DFT results

MACE-MPA-0 (machine-learned potential) run on FeRhTaTi (space group F-43m) finished: Voigt–Reuss–Hill shear modulus = 41.69 GPa, polycrystalline Young's modulus (Hill) = 116.3 GPa, C11 = 218.7 GPa, C12 = 167.9 GPa, C44 = 58.13 GPa, Hill-averaged Poisson ratio = 0.395
MACE-MPA-0 (machine-learned potential) run on W5SiN6 (space group P3m1) finished: Voigt–Reuss–Hill shear modulus = 92.59 GPa, polycrystalline Young's modulus (Hill) = 246.0 GPa, C11 = 436.7 GPa, C12 = 242.7 GPa, C13 = 132.4 GPa, C33 = 324.8 GPa
PET-OMat-S (machine-learned potential) run on MgBe3S3Se (space group Pmm2) finished: Voigt–Reuss–Hill shear modulus = 43.13 GPa, polycrystalline Young's modulus (Hill) = 108.8 GPa, Hill-averaged Poisson ratio = 0.262, longitudinal wave velocity of the polycrystalline aggregate = 6.982 km/s, polycrystalline shear wave velocity = 3.965 km/s, Debye temperature derived from elastic moduli = 509.0 K
MACE-MPA-0 (machine-learned potential) run on ordered Ca2Cu2Te0.5S0.5Se2 (space group P-1) finished: Voigt–Reuss–Hill shear modulus = 22.79 GPa, polycrystalline Young's modulus (Hill) = 58.83 GPa, Hill-averaged Poisson ratio = 0.290, longitudinal wave velocity of the polycrystalline aggregate = 4.101 km/s, polycrystalline shear wave velocity = 2.228 km/s, Debye temperature derived from elastic moduli = 260.3 K